First-principles data

1. cadmium(II) chloride, two-dimensional (2D) nanosheet: PBEsol ionization potential 7.92 eV
2. Mo3S4Se2 (Cm), two-dimensional (2D) nanosheet, 1 monolayer: HSE06@PBE ionization potential 5.80 eV
3. Mg5ZnO6 (010) (Cmmm), slab thickness = 6.3 Å: HSE06 ionization potential 5.47 eV
4. HSnPO3 (Cc), sheet, 2 layers: HSE06@PBE ionization potential 6.62 eV
5. Sc2Sb2S3Te3 (Cm), two-dimensional (2D) nanosheet, 1 monolayer: LDA ionization potential 5.35 eV
6. hafnium trisulfide, two-dimensional (2D) nanosheet: HSE03 ionization potential 6.38 eV
7. In3GaSb4 (Cm), (010) surface, 11.5 Å film: PBE ionization potential 4.53 eV
8. bismuth antimonide (11-20) (R3m), slab thickness = 8.9 Å: rSCAN ionization potential 4.50 eV
9. GeSiO4 (Pmn21), (100) surface, 8.3 Å film: HSE06@PBE ionization potential 8.27 eV
10. Na2HgO2 (I4/mmm), (100) surface, 5.2 Å film: PBE ionization potential 3.42 eV
11. calcium orthoplumbate (010) (Pbam), slab thickness = 4.9 Å: MS2 ionization potential 4.99 eV
12. Ge2BiSbTe5 (010) (Cm), slab thickness = 12.3 Å: HSE06 (remark: doubtful: the k-mesh, or the interpolation on it, may be too coarse) ionization potential 5.12 eV
13. Ga2PAs (11-20) (P3m1), slab thickness = 7.8 Å: PBE+D3(BJ) ionization potential 5.36 eV
14. germanium(IV) sulfide (P42/nmc), two-dimensional (2D) nanosheet, layer count 3: PBEsol+D3 ionization potential 5.62 eV
15. InAl2P2As (11-20) (P3m1), slab thickness = 8.0 Å: PBEsol ionization potential 5.48 eV
16. B3 magnesium selenide (110), slab thickness = 12.6 Å: HSE06@PBE ionization potential 6.85 eV